Simulation summary

Task: estimate the r2SCAN+rVV10 result for ThCeLi2Te4 [No. 10].
Answer: average volume per atom 29.9 Å³ per atom

Task: estimate the r2SCAN result for ZnHf2 [No. 139].
Answer: CIELAB lightness 77, CIELAB red-green coordinate a* 0.00, CIELAB yellow-blue coordinate b* -3 and CIELAB chroma C* 3

Q: What does r2SCAN give for PdNaH2 [No. 123]?
A: The zz component of the Na electric-field-gradient tensor in its principal axis system is -0.11 ×10²¹ V/m², the (V_xx − V_yy)/V_zz at the Na site is 0.00, the magnitude of C_Q(Na) is 0.270 MHz, the Na NQR frequency ν_NQR (highest line) is 0.135 MHz, the zz component of the Pd electric-field-gradient tensor in its principal axis system is 9.28 ×10²¹ V/m² and the (V_xx − V_yy)/V_zz at the Pd site is 0.00.

Q: What does r2SCAN give for Li2Ba3NpO6 [C2/m]?
A: The electronic density of states N(E_F) with SO coupling is 0.07 per eV per atom.

Q: What does r2SCAN give for Sn2AuPd2 [No. 156]?
A: The ε″ (interband, 0.5 eV) is 52, the ε″ (interband, 0.75 eV) is 31, the ε″ (interband, 1 eV) is 28, the ε″ (interband, 1.25 eV) is 27, the ε″ (interband, 1.5 eV) is 32 and the ε″ (interband, 2 eV) is 22.

Q: What does HSE06 give for RhGaO3 [No. 36]?
A: The theoretical E_g is 3.28 eV.

Q: What does r2SCAN give for Cu2RhSc6 [No. 71]?
A: The plasma frequency is 1.86 eV, the √⟨v_F²⟩ is 1.88 ×10⁵ m/s, the ρ_0λ product is 29.2 ×10⁻¹⁶ Ω m², the plasma frequency along the direction where it is lowest is 1.67 eV, the ω_p,max is 1.99 eV and the resistivity scaling figure of merit ρλ for the best axis is 25.0 ×10⁻¹⁶ Ω m².

Q: What does r2SCAN give for KBS4O14 [No. 9]?
A: The formation energy is -1.54 eV/atom.